1. Cs2ZrPAs(100) (Immm, orthorhombic), t_film = 10.4 Å: LDA (remark: doubtful: it includes the strain energy of another functional's geometry) surface energy 0.35 J/m2
2. Co, (111) film, about 8 Å thick, with rhodium in place of the outermost cobalt: LDA net moment 1.06 μB/atom
3. VRuO4 (P21/c), (010) surface, 9.5 Å film: LDA surface energy 1.31 J/m2
4. L12 MnPt3 (Pm-3m), (111) surface, 11.2 Å film: PW91 spin polarisation near the Fermi level 6.69 %, largest spin moment on one atom 4.067 μB
5. ZrMoTe4 (P-6m2, hexagonal), substitutional bromine impurity at the tellurium site (Br_Te) (next to 3 Mo), 25% Br-doped: rev-vdW-DF2 (remark: doubtful) density of states within about 0.4 eV of the Fermi level 0.906 states/eV per atom
6. Al3Pb (Pm-3m, cubic): GGA-PBEsol (remark: doubtful: the cell and its end members may not have kept one structure) energy of mixing from Pb and Al in the Fm-3m structure 285.1 meV/atom
7. CoFe, (001) film, about 8 Å thick ({110} on the underlying cubic axes), with Ru for the outermost Fe: revPBE net moment 0.98 μB/atom
8. HgPBr (Cm, monoclinic), sheet, 2-layer-thick film: LDA (remark: doubtful) work function 3.58 eV
9. ReSTe(001) (F-43m, cubic), t_film = 10.2 Å: PBE+rVV10L (remark: doubtful: it includes the strain energy of another functional's geometry) surface energy 0.72 J/m2
10. Fe2Co2Ni (Imm2, orthorhombic): GGA-PBEsol (remark: doubtful: it includes the strain energy of another functional's geometry) energy of formation 0.04 eV/atom
11. Hf3Zr2N5(010) (Immm, orthorhombic), t_film = 9.0 Å: PET-OMAD-S (machine-learned potential) surface energy 1.41 J/m2
12. As2Se3, sheet: GGA-PBE ionization energy 5.19 eV